Simulation summary

crystal, symmetry, system, theory, remark, result
tetragonal HfCu4Al8, "I4/mmm, No. 139", H at an interstitial site, r²SCAN, -, E_bind (single H interstitial) -0.66 eV; change in cell volume induced by one extra hydrogen atom 2.8 Å³; change in the cell's net magnetic moment due to a single hydrogen interstitial 0.00 μB
tetragonal TiCoGa4Al, "P4/mmm, No. 123", H at an interstitial site, BEEF-vdW, -, E_bind (single H interstitial) -0.98 eV; change in cell volume induced by one extra hydrogen atom 3.3 Å³; change in the cell's net magnetic moment due to a single hydrogen interstitial 0.00 μB
tetragonal HfMoN, "P4/nmm, No. 129", H at an interstitial site, r²SCAN, -, E_bind (single H interstitial) -0.02 eV; change in cell volume induced by one extra hydrogen atom 1.9 Å³; change in the cell's net magnetic moment due to a single hydrogen interstitial 0.00 μB
antiperovskite Mn3SnN, "Pm-3m, No. 221", H at an interstitial site, r²SCAN, -, E_bind (single H interstitial) -0.76 eV; change in cell volume induced by one extra hydrogen atom 3.8 Å³; change in the cell's net magnetic moment due to a single hydrogen interstitial 0.00 μB
monoclinic W35C37, "Cm, No. 8", H at an interstitial site, LDA, -, E_bind (single H interstitial) 1.32 eV; change in cell volume induced by one extra hydrogen atom 0.2 Å³; change in the cell's net magnetic moment due to a single hydrogen interstitial 0.00 μB
orthorhombic PdInSb, "Aem2, No. 39", H at an interstitial site, r²SCAN, -, E_bind (single H interstitial) -0.82 eV; change in cell volume induced by one extra hydrogen atom 7.5 Å³; change in the cell's net magnetic moment due to a single hydrogen interstitial 0.00 μB
rhombohedral MnSnTe2, "R-3m, No. 166", H at an interstitial site, r²SCAN+rVV10, -, E_bind (single H interstitial) -1.12 eV; change in cell volume induced by one extra hydrogen atom 6.3 Å³; change in the cell's net magnetic moment due to a single hydrogen interstitial 0.96 μB
monoclinic BaLaInHfO6, "Pc, No. 7", H at an interstitial site, r²SCAN, -, E_bind (single H interstitial) -2.58 eV; change in cell volume induced by one extra hydrogen atom 3.1 Å³; change in the cell's net magnetic moment due to a single hydrogen interstitial 1 μB
orthorhombic FeCoP, "Pnma, No. 62", H at an interstitial site, r²SCAN, -, E_bind (single H interstitial) -1.06 eV; change in cell volume induced by one extra hydrogen atom 2.7 Å³; change in the cell's net magnetic moment due to a single hydrogen interstitial -0.21 μB; loss of net moment upon insertion of a single hydrogen atom 0.21 μB
monoclinic Ga2AlP3, "Cc, No. 9", H at an interstitial site, r²SCAN, -, E_bind (single H interstitial) -2.01 eV; change in cell volume induced by one extra hydrogen atom 10.7 Å³; change in the cell's net magnetic moment due to a single hydrogen interstitial 1 μB
tetragonal ordered PdIn0.5Al0.5, "P4/mmm, No. 123", H at an interstitial site, r²SCAN, -, E_bind (single H interstitial) -0.97 eV; change in cell volume induced by one extra hydrogen atom 4.9 Å³; change in the cell's net magnetic moment due to a single hydrogen interstitial 0.00 μB
hexagonal ZnMoN2, "P6_3mc, No. 186", H at an interstitial site, r²SCAN, may include the filling of a band, E_bind (single H interstitial) -1.54 eV